Computed values

When a (001) slab of YThSi2 (yttrium thorium silicide) [C2/c, #15] is calculated with DFT-r2SCAN (remark: on (001), next to Si, Th and Y), the barrier to splitting adsorbed N2 in r2SCAN is 0.38 eV and the energy of N2's fragments side by side in r2SCAN is -3.02 eV.
When a (11-20) slab of Hf-Ru-Os-Al compound Hf2Ru5OsAl4 [P-3m1, #164] is calculated with DFT-r2SCAN (remark: on (11−20), next to Hf, Os and Ru), the barrier to splitting adsorbed N2 in r2SCAN is 0.80 eV and the transition-state energy for splitting N2 in r2SCAN is -0.43 eV.
When a (110) slab of La-Mn-Ni compound LaMn2Ni3 [Cmmm, #65] is calculated with DFT-r2SCAN (remark: on the LaMn side of (110), next to La, Mn and Ni), the barrier to splitting adsorbed N2 in r2SCAN is 1.28 eV, the transition-state energy for splitting N2 in r2SCAN is -0.52 eV and the energy of N2's fragments side by side in r2SCAN is -3.29 eV.
When the (001) surface of Y12RuGe8Si3 [Amm2] is calculated with DFT-r2SCAN (remark: on the second side of (001), next to Ru and Y), the barrier to splitting adsorbed N2 in r2SCAN is 1.13 eV and the energy of N2's fragments side by side in r2SCAN is -2.00 eV.
We ran DFT-r2SCAN on a (010) slab of La2Si3 (lanthanum silicide) [Cmcm, #63] (remark: on (010), next to La and Si) and found that its barrier to splitting adsorbed N2 in r2SCAN is 0.67 eV, its transition-state energy for splitting N2 in r2SCAN is -0.05 eV and its energy of N2's fragments side by side in r2SCAN is -2.14 eV.
When a (11-1) slab of Er-Ru-Sn compound Er2Ru2Sn [C2/c, #15] is calculated with DFT-r2SCAN (remark: on (11−1), next to Er and Ru), the barrier to splitting adsorbed N2 in r2SCAN is 1.00 eV, the transition-state energy for splitting N2 in r2SCAN is -0.78 eV and the energy of N2's fragments side by side in r2SCAN is -2.10 eV.
When a Ti3W3C5N(10-10) slab [P63mc, #186] is calculated with DFT-r2SCAN (remark: on (10−10), next to W), the barrier to splitting adsorbed N2 in r2SCAN is 0.92 eV and the energy of N2's fragments side by side in r2SCAN is -2.13 eV.
When a (101) slab of Sc-Co-Ga compound ScCoGa [Pnma, #62] is calculated with DFT-r2SCAN (remark: on (101), next to Co, Ga and Sc), the barrier to splitting adsorbed N2 in r2SCAN is 0.76 eV.
When a (10-10) slab of ZrNb2N3 (zirconium niobium nitride) [P63/mmc, #194] is calculated with DFT-r2SCAN (remark: on (10−10), next to Nb), the barrier to splitting adsorbed N2 in r2SCAN is 0.90 eV and the energy of N2's fragments side by side in r2SCAN is -1.95 eV.
When the (010) surface of Sr5In [Pnma] is calculated with DFT-r2SCAN (remark: on (010), next to Sr), the barrier to splitting adsorbed N2 in r2SCAN is 1.73 eV and the transition-state energy for splitting N2 in r2SCAN is -0.78 eV.
We ran DFT-r2SCAN on a (010) slab of LaSi (lanthanum silicide) [Cmcm, #63] (remark: on (010), next to La and Si) and found that its barrier to splitting adsorbed N2 in r2SCAN is 0.78 eV, its transition-state energy for splitting N2 in r2SCAN is -0.06 eV and its energy of N2's fragments side by side in r2SCAN is -2.63 eV.
When a (001) slab of Ta2TcB2 (tantalum technetium boride) [Pmmn, #59] is calculated with DFT-r2SCAN (remark: on (001), next to Tc), the barrier to splitting adsorbed N2 in r2SCAN is 1.18 eV, the transition-state energy for splitting N2 in r2SCAN is -0.68 eV and the energy of N2's fragments side by side in r2SCAN is -1.73 eV.
We ran DFT-r2SCAN on a (110) slab of Mo3Al2C (molybdenum aluminum carbide) [P4132, #213] (remark: on (110), next to Al and Mo) and found that its barrier to splitting adsorbed N2 in r2SCAN is 0.65 eV, its transition-state energy for splitting N2 in r2SCAN is -0.37 eV and its energy of N2's fragments side by side in r2SCAN is -3.01 eV.
When a (11-20) slab of Hf-Ru-Al compound HfRu3Al2 [P-3m1, #164] is calculated with DFT-r2SCAN (remark: on (11−20), next to Hf and Ru), the barrier to splitting adsorbed N2 in r2SCAN is 0.98 eV, the transition-state energy for splitting N2 in r2SCAN is -0.30 eV and the energy of N2's fragments side by side in r2SCAN is -1.88 eV.
We ran DFT-r2SCAN on a (10-3) slab of Tm-Zr-Ga compound TmZrGa4 [C2/m, #12] (remark: on (10−3), next to Ga, Tm and Zr) and found that its barrier to splitting adsorbed N2 in r2SCAN is 1.25 eV, its barrier to splitting gaseous N2 in r2SCAN is 0.42 eV, its energy of N2's fragments side by side in r2SCAN is -1.39 eV and its transition-state energy for splitting N2 in r2SCAN is 0.42 eV.